At the r2SCAN molecular dynamics level, the recoil ejection of SiF2 from the surface of α-cristobalite SiO2(101) with 4.9 F per nm², then modified (O replaced by 2 F: 0.6 per nm²) (single-trajectory MD, 17.87 eV recoil of the whole SiF2 group along the outward surface normal, 2 Si-O bonds to the surface, Si 1.00 Å below the highest atom, 1.63 nm² cell, 0 K, departing fragment including ligands taken along by the kicked atoms and excluding any that broke off) shows a greatest force pulling the departing fragment back of 9.84 eV/Å and a vertical rise of the escaping fragment at the force maximum of 1.08 Å.